First-principles data

AgIn8Bi2 [C2/m] by DFT (PBEsol) → smallest first-neighbour distance of bismuth 3.249 Å, first-shell Bi bond distance (max.) 3.944 Å
Ca2Sn4BiSb3 [Pm] by DFT (PBEsol) → smallest first-neighbour distance of bismuth 3.221 Å, first-shell Bi bond distance (max.) 3.764 Å